Formula & System & Theory & Remark & Result \\
\hline
the aqueous conversion of [Ba(C2H3O2)(H2O)8]⁺ (tricapped trigonal prismatic, singlet, ligand bound by 1 carboxyl O) to [Ba(C2H3O2)(H2O)6]⁺ (dodecahedral, singlet, ligand bound by 2 carboxyl O) & balanced by liquid water; ligand, in any protonation state: acetate & r2SCAN-D4/SMD//B3LYP-D4 with no outer waters & not checked against measurements & standard free energy change ΔG° at 25 °C -7.8 kJ/mol \\
amorphous In-Ga-Zn oxide (In:Ga:Zn = 5:1:6) & In atom (neighbours O at 2.04, 2.08, 2.12, 2.25 and 2.25 Å; nearest metal Zn at 3.03 Å; 4.82 Å from the defect) at an O vacancy holding one H (charge 0; as H on metal; the missing O was bonded to 2 In and 2 Zn; nearest metals In at 1.6 Å, In at 2.1 Å, Zn at 2.3 Å, Zn at 3.1 Å and Zn at 3.5 Å) & LAK on r2SCAN geometries & a learned potential made the glass; it may ionize in a larger cell; this form is never the stable one in HSE06 & s-orbital spin population in the atom's PAW sphere 0.003 electrons; n$_p$↑ − n$_p$↓ within the atomic PAW sphere 0.002 electrons; d contribution to the atomic spin moment inside the PAW sphere 0.000 electrons \\